Simulation summary

According to DFT (r2SCAN), ZnTe (F-43m) with Al on 6.25% of the Zn sites (1.1×10²¹ cm⁻³) (periodic array of neutral dopants, at the undoped r2SCAN+rVV10 lattice, site symmetry -43m) (remark: not checked against measurements) has a mean nearest-neighbor distance of Al of 2.661 Å, a displacement of Al from the lattice site of 0.00 Å and a mean nearest-neighbor distance of the replaced atom in the undoped host of 2.633 Å.